[r²SCAN] cubic RhVSb (F-43m, #216), (110) surface, 8.5 Å slab: surface formation energy = 1.20 J/m2
[r²SCAN+D3(BJ)] IrSF (P3m1), sheet, 2 layers: cleavage energy E_cl = 0.50 J/m2
[PBEsol+SOC] IrCo2 (C2/m), (001) surface, 5.8 Å film: surface formation energy = 2.67 J/m2
[HSE06] Rb8SeSTe2 (P2/m): computed E_gap = 2.55 eV
[r²SCAN] monoclinic Zn3STeSe (Cc, #9): mean atomic volume = 23.4 A^3/atom
[PET-OMAD-S (machine-learned potential)] rhombohedral Ag2CaLi2As2 (R-3m, #166) (remark: without LO-TO splitting): top zone-centre optical mode = 366 cm⁻¹
[HISS] tetragonal Mg5S4Se (I4/mmm, #139), (100) surface, 5.6 Å slab: computed minimum direct band gap = 1.183 eV
[r²SCAN+rVV10] monoclinic V2Co2O7 (C2/m, #12), (010) surface, 8.5 Å slab: ionization potential = 5.86 eV
[PBEsol] Zr6RuSe2 (P-62m): stiffness matrix element C33 = 192.5 GPa, stiffness matrix element C44 = 73.55 GPa, maximum phonon frequency at Γ (simulation cell) = 239.2 cm⁻¹, Poisson's ratio (Hill) = 0.302, longitudinal wave speed c_L in a polycrystal = 5.259 km s⁻¹, isotropic aggregate V_S = 2.802 km s⁻¹
[optB88-vdW] cubic W7Ta (Pm-3, #200), Hf_Ta center, 1 of 8 replaced (remark: doubtful: it includes the strain energy of another functional's geometry): substitutional energy = 0.58 eV
[r²SCAN+rVV10] tetragonal Cr2WTa (P4/mmm, #123), neutral V_Ta center, vs. pure elements, 32 atoms/cell: formation energy E_f = 5.34 eV
[HSE06] orthorhombic NiCoGe (Pmc2_1, #26): density of electronic states g(E) within roughly 0.4 eV on either side of the Fermi level = 0.418 states/eV per atom